First-principles data

When a (100) slab of yttrium aluminum garnet (Y3Al5O12) is calculated with r²SCAN (remark: may be polar), the surface energy is 2.56 J/m².
We ran r²SCAN on a (20-1) slab of monoclinic Cs2VSe3 in C2/m, No. 12 and found that its surface energy is 0.16 J/m².
When the (01-12) surface of Sc4GaGe3O4 in P3m1 is calculated with r²SCAN, the surface energy is 0.79 J/m².
When a (102) slab of tetragonal PbSc2O2 in I4/mmm, No. 139 is calculated with r²SCAN, the surface energy is 0.87 J/m².
When the (01-18) surface of InAlTe2 in R3m is calculated with r²SCAN (remark: may be polar), the surface energy is 0.32 J/m².
When a (010) slab of orthorhombic ordered SnSb0.5As1.5 in Immm, No. 71 is calculated with LDA, the surface energy is 0.49 J/m².
When a (11-26) slab of rhombohedral NaSnCl3 in R3c, No. 161 is calculated with r²SCAN, the surface energy is 0.15 J/m².
We ran r²SCAN on a (111) slab of tetragonal KBa2V4Si2N11 in P4bm, No. 100 (remark: may be polar) and found that its surface energy is 1.37 J/m².
When a (112) slab of tetragonal LiAgHg2CdTe4 in P-42m, No. 111 is calculated with r2SCAN+rVV10, the surface energy is 0.36 J/m².
We ran r2SCAN+rVV10 on a (111) slab of cubic Li2Sc2O in Fd-3m, No. 227 and found that its surface energy is 0.79 J/m².
When a (20-21) slab of trigonal MoTc in P-3m1, No. 164 is calculated with r2SCAN+rVV10, the surface energy is 3.37 J/m².
When a (10-1) slab of monoclinic Hf3C2N in C2/m, No. 12 is calculated with r²SCAN, the surface energy is 1.77 J/m².
When the (103) surface of Sr3Hg2H4 in I4/mmm is calculated with r²SCAN, the surface energy is 0.46 J/m².
When the (100) surface of Cu2VTe2 in I-42d is calculated with r2SCAN+rVV10, the surface energy is 0.54 J/m².
We ran r2SCAN+rVV10 on a (116) slab of tetragonal Cs2SnCl4 in I4/mmm, No. 139 (remark: perhaps lowered by a distortion) and found that its surface energy is 0.17 J/m².
When a (10-1) slab of monoclinic Rb3Au3Zn4 in P21/m, No. 11 is calculated with r²SCAN, the surface energy is 0.48 J/m².
We ran r2SCAN+rVV10 on a (0001) slab of rhombohedral MoB2S4 in R-3m, No. 166 and found that its surface energy is 0.16 J/m².
We ran r²SCAN on a (310) slab of cubic Na2MoO4 and found that its surface energy is 0.66 J/m².
When a (100) slab of monoclinic HfSi2O6 in C2/c, No. 15 is calculated with r²SCAN, the surface energy is 1.12 J/m².
When a (061) slab of orthorhombic Mg2PbN in Cmcm, No. 63 is calculated with r²SCAN, the surface energy is 0.64 J/m².
When a (001) slab of tetragonal LiMg4Cd2Ga in I4/mcm, No. 140 is calculated with r²SCAN, the surface energy is 0.67 J/m².
When the (310) surface of Nb3P in I-4 is calculated with r²SCAN, the surface energy is 2.29 J/m².
When a (011) slab of monoclinic LuS2 in P21/c, No. 14 is calculated with r2SCAN+rVV10 (remark: may be polar), the surface energy is 0.87 J/m².
When a (010) slab of monoclinic Ga3OCl5 in P21/c, No. 14 is calculated with r2SCAN+rVV10, the surface energy is 0.12 J/m².